First-principles data

| compound | space group | system | method | result |
|---|---|---|---|---|
| monoclinic strontium magnesium gold germanide (SrMgAu2Ge2) | C2/m, no. 12 | indium-on-gold substitution, substitution level 1/8 | DFT-PBEsol | density of states within about 0.4 eV of the Fermi level 0.376 states/eV per atom |
| tetragonal scandium niobium silicide (ScNbSi) | I4/mmm, no. 139 | neutral silicon-site vacancy, 30-site supercell | DFT-r2SCAN | density of states within about 0.4 eV of the Fermi level 0.837 states/eV per atom |
| tetragonal Mg-Pt-Zn compound Mg5PtZn4 | P4/mmm, no. 123 | neutral platinum-on-zinc antisite defect (8-fold site), 40-site supercell | OFR2 | density of states within about 0.4 eV of the Fermi level 0.306 states/eV per atom |
| cubic Hf-Mn-Ga compound HfMn4Ga | F-43m, no. 216 | - | DFT-HSE06 | density of states within about 0.4 eV of the Fermi level 0.353 states/eV per atom; spin polarisation near the Fermi level 10.83 %; largest spin moment on one atom 3.537 μB |
| WMoGeSi3 | P4/mmm | - | DFT-HSE06 | density of states within about 0.4 eV of the Fermi level 0.073 states/eV per atom |
| tetragonal silver nickel telluride (AgNi5Te8) | I-4m2, no. 119 | - | DFT-HSE06 | density of states within about 0.4 eV of the Fermi level 0.500 states/eV per atom |
| monoclinic C3N5Ta3W5 | Pm, no. 6 | - | r2SCAN+SOC | density of states within about 0.4 eV of the Fermi level 0.400 states/eV per atom |
| Sc6MnAs2 | P-62m | - | HISS | density of states within about 0.4 eV of the Fermi level 0.543 states/eV per atom |
| rhombohedral C2CuNZr4 | R-3m, no. 166 | - | optPBE-vdW | density of states within about 0.4 eV of the Fermi level 0.522 states/eV per atom |
| tetragonal IrLaNSi | P4/nmm, no. 129 | gallium-on-silicon substitution, substitution level 1/8 | DFT-r2SCAN | density of states within about 0.4 eV of the Fermi level 0.319 states/eV per atom |
| trigonal Lu-Pd-Sn compound LuPdSn | P31m, no. 157 | neutral palladium-site vacancy (next to 3 Lu and 6 Sn), 27-site supercell | r2SCAN+SOC | density of states within about 0.4 eV of the Fermi level 0.391 states/eV per atom |
| orthorhombic NSeTi3 | Cmcm, no. 63 | sulfur-on-selenium substitution, substitution level 1/6 | r2SCAN+SOC | density of states within about 0.4 eV of the Fermi level 0.586 states/eV per atom |
| CoNi3Al4 | Cmmm | Zn substituting for Al, 4.17% Zn | HISS | density of states within about 0.4 eV of the Fermi level 0.197 states/eV per atom; spin polarisation near the Fermi level 7.83 %; largest spin moment on one atom 1.550 μB |
| Ca3Mg7Ag4 | C2/m | - | DFT-PBEsol | density of states within about 0.4 eV of the Fermi level 0.532 states/eV per atom |
| monoclinic Ag-Cu compound Ag4Cu | C2/m, no. 12 | neutral interstitial nitrogen, 30-site supercell | optB88-vdW | density of states within about 0.4 eV of the Fermi level 0.271 states/eV per atom |
| tetragonal Pt-Ag-Zn compound Pt12AgZn3 | P4/mmm, no. 123 | neutral platinum-site vacancy (site 3 of 5), 32-site supercell | DFT-PBEsol | density of states within about 0.4 eV of the Fermi level 0.774 states/eV per atom |
| tetragonal V-Pt-Pd compound VPt2Pd | P4/mmm, no. 123 | - | DFT-r2SCAN | density of states within about 0.4 eV of the Fermi level 0.907 states/eV per atom; spin polarisation near the Fermi level 59.31 %; largest spin moment on one atom 1.676 μB |
| cubic yttrium hexaboride | Pm-3m, no. 221 | nitrogen-on-boron substitution, substitution level 1/48 | r2SCAN+D3(BJ)-ATM+SOC | density of states within about 0.4 eV of the Fermi level 0.135 states/eV per atom |
| tetragonal magnesium nickel silicide (MgNiSi3) | I4mm, no. 107 | neutral silicon-site vacancy (5-fold site), 25-site supercell | revTPSS | density of states within about 0.4 eV of the Fermi level 0.375 states/eV per atom |
| mitrofanovite Pt3Te4 | - | palladium-on-platinum substitution (next to 6 Te), Pd doping level: 16.7% | rev-vdW-DF2 | density of states within about 0.4 eV of the Fermi level 0.346 states/eV per atom |
| trigonal Ca-Mg-Y compound CaMg8Y3 | P3m1, no. 156 | neutral interstitial carbon, 36-site supercell | r2SCAN+rVV10 | density of states within about 0.4 eV of the Fermi level 0.770 states/eV per atom |
| LaY2Ag3 | P4/mmm | - | rSCAN | density of states within about 0.4 eV of the Fermi level 0.814 states/eV per atom |
| trigonal Ru-Rh-Co compound RuRh2Co2 | P3m1, no. 156 | iron-on-cobalt substitution (next to 12 Co), Fe doping level: 25% | optB88-vdW | density of states within about 0.4 eV of the Fermi level 1.400 states/eV per atom; spin polarisation near the Fermi level -8.62 %; net spin moment of the cell 7.138 μB; largest spin moment on one atom 2.525 μB |
| rhombohedral tantalum niobium carbide (Ta7NbC8) | R-3m, no. 166 | chlorine-on-carbon substitution (site 1 of 4), Cl doping level: 4.17% | DFT-PBEsol | density of states within about 0.4 eV of the Fermi level 0.320 states/eV per atom |